Crystal  Space group  System  Functional  Cell volume per atom [A^3/atom]
Ti₃MoCN₃  Amm2  (001) plane strained biaxially by -3%  PBEsol  9.2